Computed values

Zn⁺ + SH⁻ ion-pair channel in electron collisions with gas-phase Zn(SH)
functional: r2SCAN-D4//ωB97X-D3(BJ)
remark: not checked against measurements
thermochemical threshold energy at 0 K: 8.63 eV

amorphous InGaZnO4 (cooled at 3 K/ps), O atom (bonded to 1 Ga and 3 Zn; 3.03 Å from the defect) at an O vacancy (charge 0; the missing O was bonded to 2 Ga and 1 Zn; nearest metals Zn at 1.4 Å, Ga at 1.6 Å, Ga at 2.6 Å, Ga at 3.2 Å and Zn at 3.5 Å)
functional: r2SCAN
remark: not checked against measurements; a learned potential made the glass; with the core hole its sign may differ
initial-state O 1s binding-energy shift (relative to its element's mean in the defect-free film): -0.11 eV
initial-state O 1s binding-energy shift (relative to the same atom without the defect): -0.42 eV

cubic Y2O3 in Ia-3, gold in an interstitial position (Au_i)
functional: r2SCAN with HSE06 band edges
remark: a lower state may be missing; the carriers may be the host's own; a charge may not be stable; a further charge may be stable
highest stable charge: 4 e

gaseous GeHI3, name: triiodogermane
functional: ωB97M-V//ωB97X-D3(BJ)
change in the cation's energy on relaxing from the neutral's geometry (the cation is rearranged): -0.53 eV
change in the anion's energy on relaxing from the neutral's geometry: -1.00 eV

monolayer MoS2 with 1.4 H per nm² adsorbed, removal of one surface atom as H2S(g), periodic surface cell, 1.40 nm² in area
functional: RPBE//r2SCAN+rVV10
remark: not checked against measurements; an upper bound
removal energy (at the easiest site found, with any ligands taken from the surface): -1.12 eV

amorphous HfO2 surface with an OH density of 6.7 nm⁻², MoCl5 adsorbed on a full inhibitor layer of aniline (bound by aniline + OH* → C6H6N* + H2O; 4.2 per nm²), 10 Pa gas pressure, 1.19 nm² cell
functional: transition-state theory on r2SCAN+rVV10
remark: not checked against measurements; one patch of a glass that a learned potential made; the adsorbed precursor is ionized, so this holds only at about one per cell; with estimated vibrations
log10 of the equilibrium fractional coverage by the intact molecule, ignoring reactions (400 °C): -6.5

oxygen vacancy near the GeO2/Ge(001) interface, 0.6 Å into the amorphous GeO2 from interface 1, total charge 0, reaction: Ge-Ge + H2O → Ge-OH + H-Ge
functional: HISS + transition-state theory with a kT/h prefactor
remark: one path at one site in one model; an end point may not be fully relaxed; may include a change elsewhere in the stack; not checked against measurements
log10 of the zero-point-corrected forward rate per second (at 125 °C): 6.9
log10 of the zero-point-corrected forward rate per second (at 400 °C): 9.6
log10 of the zero-point-corrected reverse rate per second (at 125 °C): -3.0
log10 of the zero-point-corrected reverse rate per second (at 400 °C): 3.7

gas-phase reaction IrF → Ir + F
functional: PBE0-D3(BJ)
remark: not checked against measurements; spin-orbit coupling is treated only roughly
bond dissociation enthalpy at 298 K: 367.7 kJ/mol
reaction entropy at 298 K and 1 bar: 106 J/(mol K)

polar orthorhombic (Pca21) HfO2 with Nb on 3.12% of the cation sites and N on 1.56% of the anion sites, stress-free, one quasi-random Hf31NbO63N cell, uniform polarization reversal with oxygen crossing the cation planes, through Pbcm
functional: HSE06 on r2SCAN+rVV10 geometries
remark: not checked against measurements
switching barrier: 190.5 meV per formula unit

gas-phase reaction Ti(NH2)3(NMe2) → Ti(NH2)2(NMe2) + NH2
functional: a collision-limit estimate on r2SCAN-D4//PBE0-D3(BJ)
remark: not checked against measurements
log10 of an upper bound on the high-pressure rate constant in s⁻¹ (200 °C): -21.5
log10 of an upper bound on the high-pressure rate constant in s⁻¹ (300 °C): -14.6
log10 of an upper bound on the high-pressure rate constant in s⁻¹ (400 °C): -9.7

monoclinic P21/c ZrO2 co-doped with Sr (6.25%) and Mo (6.25%) on the cation sublattice, fully relaxed, single Zr28Sr2Mo2O64 SQS
functional: HSE06
remark: not checked against measurements
mean optical permittivity: 4.53

NaZnSb in P4/nmm, at the r2SCAN equilibrium geometry
functional: PBEsol + Boltzmann transport with a constant mean free path
remark: the same calculation in r2SCAN missed its lab check; it has a gap, or nearly one, in some functional, so may be no metal; so anisotropic that a polycrystal's value can lie far from the mean
apparent carrier density from the size of the mean Hall coefficient at 295 K: 0.0632 ×10²² cm⁻³
Hall mobility at 295 K per nm of mean free path: 11.5 cm²/(V s)